Simulation summary

amorphous SiO$_2$ film surface with an areal OH density of 4.1/nm², reaction O-H* + SiH2(NEt2)2 → O-SiH(NEt2)2* + H2 (SiH2(NEt2)2 = bis(diethylamino)silane), 1.45 nm² supercell, gas pressure 10 Pa; transition-state theory on HSE06-D3(BJ)//r2SCAN+rVV10 (remark: r2SCAN+rVV10 missed its lab check on sticking probabilities; one patch of a glass that a learned potential made; the adsorbed and transition states count from slightly different forms of the surface; the slab has a lower form; with estimated vibrations); log10 of the net rate per site in s⁻¹, ignoring competing reactions (150 °C): -6.9; log10 of the net rate per site in s⁻¹, ignoring competing reactions (250 °C): -6.4; log10 of the net rate per site in s⁻¹, ignoring competing reactions (350 °C): -6.0; log10 of the net rate per site in s⁻¹, ignoring competing reactions (450 °C): -5.7